Calculated properties

We ran r²SCAN ΔSCF on r²SCAN+rVV10 geometries on an O atom (in CHO2; bonded to C, and to Sn of the surface; one of 2 alike) of reacted HCOOH (split into CHO2 (on Sn) and H (on O)) on clean rutile SnO2(110) (surface coverage 0.78 nm⁻²) (remark: not checked against measurements; other products may be lower) and found that its O 1s XPS chemical shift referenced to the O atom bonded to C in the free HCOOH molecule is 0.02 eV, its initial-state contribution to the oxygen 1s chemical shift from oxygen bonded to carbon in HCOOH vapour is 2.15 eV and its final-state effect on the O 1s core-electron binding energy shift from O bonded to C in gaseous HCOOH is -2.13 eV.
We ran rev-vdW-DF2 on CH2CH2OH on Ru(0001) with 2.9 TMM nm⁻² preadsorbed (1.02 nm² cell, tmm: trimethylenemethane) and found that its shortest C–Ru bond length between adsorbate and surface is 2.19 Å, its shortest H–Ru bond length between adsorbate and surface is 1.96 Å, its shortest O–Ru bond length between adsorbate and surface is 2.26 Å, its max. C-H bond length (adsorbate) is 1.15 Å, its C–C bond distance in the adsorbate is 1.52 Å and its C–O bond distance in the adsorbate is 1.45 Å.
We ran HISS on an interstitial O atom close to the interface between SiO2 and 4H-SiC(11-20) (depth 0.0 Å in amorphous SiO2 measured from interface 1, bonds to 3 Si in the +2 charge state and to 2 Si in the -2 state, Fermi energy at the VBM of 4H-SiC, referenced to molecular O2) (remark: one site in one model; the defect moves or rebonds away from this site; not checked against measurements) and found that its defect formation energy in charge state -1 is 2.77 eV and its defect formation energy in charge state -2 is 5.17 eV.
We ran harmonic transition-state theory on RPBE//rev-vdW-DF2 on CH4* → CH3* + H* on the Al-terminated NiAl(100) surface and found that its log10(k1/s⁻¹), forward step, T = 200 °C is -1.0, its log10(k1/s⁻¹), forward step, T = 300 °C is 0.9, its log10(k1/s⁻¹), forward step, T = 400 °C is 2.2, its log10(k_rev/s⁻¹) at 300 °C, per site at unit coverages is -1.5 and its reactive sticking coefficient at 300 °C (log10) is -11.9.
We ran rev-vdW-DF2 on the band of the skeletal bend at C bonded to three C and Ru (mixed with the skeletal bend at Ru bonded to five C and two Si; the lower in wavenumber of 2 such; one mode per cell) at the reacting site after the step Si-H* + Ru(EtCp)(dmpd) → Si-Ru(EtCp)* + Hdmpd (dmpd = 2,4-dimethylpentadienyl) on H-saturated Si(100)-2×1 (two H per dimer, one on each Si) (A_cell = 1.2 nm²) (remark: the product may have lower forms) and found that its harmonic frequency ω is 428 cm-1.
When F-43m GaAs containing 6.9×10²⁰ cm⁻³ of Sn_As defects (3.12% of As sites) (non-SOC calculation, ordered array of neutral impurities, host at its undoped r2SCAN lattice constants) is calculated with TASK on r²SCAN geometries (remark: not checked against measurements), the Ev(doped) − Ev(undoped) for the lowest sublevel of the split edge is -0.571 eV, the spectral weight w of the lowest-lying state split from the VB edge is 19 %, the energy shift upon doping of the second-lowest component of the split valence band maximum is 0.253 eV and the spectral weight in the next-to-lowest level arising from valence band edge splitting is 80 %.
When CH3C(CH2)CH3 at Al-terminated ZrAl3(110) (D0₂₃ phase) is calculated with r²SCAN+rVV10//rev-vdW-DF2 (remark: the same calculation in rev-vdW-DF2 missed its lab check on binding energies), the free energy of adsorption with harmonic vibrational contributions at 200 °C and 10 Pa is 0.43 eV, the free energy of adsorption with harmonic vibrational contributions at 300 °C and 10 Pa is 0.70 eV and the free energy of adsorption with harmonic vibrational contributions at 400 °C and 10 Pa is 0.97 eV.
We ran HSE on a gallium-on-phosphorus antisite defect in zinc-blende gallium monophosphide (charge -1, spin 1/2, about Cs symmetry, nucleus: Ga with 3 P at 2.35 to 2.37 Å and 1 Ga at 2.52 Å, 2.52 Å from the atom with the most spin) and found that its integrated spin magnetization in the atom's Voronoi volume is 0.258 electrons, its atomic s spin population ρs (PAW sphere) is 0.044 electrons, its net p-electron spin within the atom's projector augmented-wave sphere is 0.189 electrons and its d-orbital spin population in the atom's PAW sphere is 0.013 electrons.
We ran HISS on an interstitial hydrogen atom next to the nitrogen vacancy in β-trisilicon tetranitride (No. 176) (nitrogen site having 3 silicon neighbours, mean distance 1.74 Å, excess of spin-up over spin-down worth 1 μB at charge -1 and 0 μB at charge -2, charge -1 relaxed to a metastable form) (remark: one charge is never the lowest (negative U); such values missed their lab check) and found that its FWHM at 0 K of the luminescence from electron capture by a centre of charge -1 is 0.63 eV and its PL band width W(0 K) for hole capture by the -2 state is 0.62 eV.
When one impact of a neutral 25 eV Ar atom on free monolayer of h-BN (incident along the normal, on a line that passes 0.08 Å from N at the top and 1.38 Å from B at the top, slab at 0 K, depths below the host's highest atom, negative above it) is calculated with r²SCAN molecular dynamics (remark: one trajectory, not a mean), the depth of the projectile at t = 1.2 fs is -3.37 Å, the depth of the projectile at t = 7.1 fs is -2.72 Å, the depth of the projectile at t = 13 fs is -2.08 Å, the depth of the projectile at t = 20.6 fs is -1.41 Å, the depth of the projectile at t = 42.1 fs is -0.76 Å and the depth of the projectile at t = 82.1 fs is -0.97 Å.
We ran r²SCAN+rVV10 on the reaction Ge-Se + CH3OH → Ge-OCH3 + H-Se of one molecule with one Ge-Se bond in amorphous GeSe (at one 2.58 Å bond picked as typical, with the attacked Ge bonded to 2 Se and 1 Ge, and the leaving Se to 3 Ge at angles of 92° and 93° to the bond, in the product) (remark: a learned potential made the glass; other bonds change too) and found that its Bader charge on the attacked Ge atom is 0.90 e, its atoms-in-molecules (AIM) net charge of the leaving selenium is -0.29 e, its Bader charge of the oxygen from the molecule is -1.20 e and its partial charge (Bader) on the transferred H is 0.01 e.
We ran HSE06 on r²SCAN geometries on a Ga atom (bonded to 5 O at 1.90 to 1.99 Å) in amorphous GaZnO_x (Ga/Zn = 1/1) (defect-free, melt-quenched sample 4) (remark: such values missed their lab check; a learned potential made the glass) and found that its C_Q(⁷¹Ga) is 15.9 MHz.
We ran r²SCAN+rVV10//rev-vdW-DF2 on the reaction tmm* → CH2C(CH)CH2* + H* on Hf/N-terminated HfN(100) (tmm: trimethylenemethane) (remark: not checked against measurements) and found that its ΔE_rxn (species adsorbed separately) is 0.62 eV.
We ran r²SCAN+rVV10 on a vacancy of O at the 180° domain wall on (100) in polar orthorhombic (Pca21) HfO2 (with the tetragonal pattern kept and the polar layers in register, charge +1, defect at (0.25, 0.75, 0.25) of the non-polar parent's cell, 3-fold O site, one defect per 51 Å² of wall) (remark: not checked against measurements; uncorrected for its images' field, which can attract the wall) and found that its absolute domain-to-domain energy difference of the defect is 0.004 eV.
We ran HSE on a platinum dopant on an aluminum site in α-aluminum(III) oxide (No. 167) and found that its d_min(Pt–Al), q = -5 is 2.26 Å and its distance of the Pt atom from the lattice site, charge -5 is 1.15 Å.
When a technetium dopant on a silicon site in low quartz (silicon(IV) oxide) (charge 0, spin 1/2, about C2 symmetry, nucleus: O with 2 Si at 1.62 Å, 3.5 Å from the atom with the most spin, mean of 2 alike) is calculated with PBEsol on HSE06 geometries (remark: the ground state is unsure), the ¹⁷O isotropic hyperfine coupling constant is -0.86 MHz, the anisotropic ¹⁷O hyperfine coupling constant b (A∥ = a + 2b) is -0.35 MHz, the quadrupolar coupling constant χ of oxygen-17 is -5.13 MHz and the integrated spin magnetization in the atom's Voronoi volume is 0.001 electrons.
When a zero-bias junction of w-Al0.67Sc0.33N(0001) with Ti-terminated TiN(111) on both sides (8 cation planes thick, ordered alloy with zigzag chains of the rarer cation, rock-salt TiN strained to fit the film, abrupt single-domain model, with Ta in place of the metal of the electrode's first plane at its top interface) is calculated with PBEsol on r²SCAN+rVV10 geometries (remark: not checked against measurements; the electrode is strained by up to 5.6%; an electrode reconstructed), the ΦBn(P↑) − ΦBn(P↓), averaged over both interfaces is -0.07 eV and the energy difference between the two polarisation directions (upward minus downward) is -0.76 J/m^2.
We ran PBEsol at r²SCAN's lattice on a silicon dopant on a gallium site next to a beryllium dopant on a gallium site in wurtzite gallium mononitride (charge 0, Cs symmetry, local vibrational mode: the highest of 9, mainly a stretch of N-Si) and found that its harmonic frequency ω is 785 cm-1.
We ran rev-vdW-DF2 on Al(C2H5)3 adsorbed on Al-terminated γ-TiAl(110) precovered with 6.6 C2H5 per nm² (lateral cell area: 1.37 nm²) (remark: this method missed its lab check on clean surfaces; the surface itself rearranges; an adsorbed state may be short-lived; it may split as it lands; may include a further rebuilding of the surface; it binds differently on the clean surface) and found that its ΔE_ads relative to the clean surface (positive = weaker adsorption) is 0.49 eV.
We ran r²SCAN+rVV10 on a bilayer of GaSe-type Ga2SSe (S-Ga-Ga-Se from the bottom) in AbbA BccB stacking (stacking order: bottom → top, anions: uppercase) and found that its interlayer separation measured between the facing planes of atoms is 3.249 Å, its interlayer shear mode of rigid layers is 14.4 cm-1 and its ω_LBM (rigid layers) is 26.3 cm-1.
When an In atom (bonded to 6 O; 2.25 Å from the defect) at an O vacancy holding one H (charge +1; as H on metal; the missing O was bonded to 4 In; nearest metals In at 1.9 Å, In at 2.2 Å, In at 2.2 Å, In at 2.7 Å and In at 3.4 Å) in In2O3 with an amorphous structure is calculated with LAK on r²SCAN geometries (remark: such values missed their lab check, which had only other elements; a learned potential made the glass), the C_Q (e²qQ/h) of ¹¹⁵In is 198 MHz.
We ran r²SCAN+rVV10 on the etch step (*Ge)SiH2F + HF(g) + H2O(g) → *GeH + H2O(g) + SiH2F2(g) (HF breaking the last Si-Ge back bond, with H2O as the proton's relay) on H-terminated Ge(111) (one H per surface Ge atom) (1.25 nm² slab model) (remark: this method missed its lab check on barriers) and found that its activation energy Ea with respect to the adsorbed reactant state is 0.70 eV, its transition state energy ETS referenced to the free reactants is -0.12 eV and its energy barrier for the back reaction from the adsorbed product complex is 1.47 eV.
We ran RPBE//rev-vdW-DF2 on the reaction HfCpCl3* + SiH3* → HfCpCl2* + SiH3Cl* on Si-terminated HfSi(210) (axes b < c < a) (remark: this method puts whole depositions too far uphill) and found that its ΔE_rxn (species adsorbed separately) is -0.10 eV.
We ran ωB97M-V//ωB97X-D3(BJ) on the gas-phase protolysis TaH(NH2)2Cp2 + NH3 → Ta(NH2)3Cp2 + H2 and found that its Eckart κ(T) for the highest transition state at T = 100 °C is 2.6, its Eckart κ(T) for the highest transition state at T = 200 °C is 1.8, its Eckart κ(T) for the highest transition state at T = 300 °C is 1.5 and its Eckart κ(T) for the highest transition state at T = 400 °C is 1.3.